Computed values

Formula, Symmetry, System, Theory, Result
Al₃As₂Sb, "P3m1, No. 156", at 4 GPa, r²SCAN, change in cell volume -5.172 %
Bi3Tl3Se2STe3, Cm, -, PET-OMat-S (machine-learned potential), V/N 33.2 Å3/atom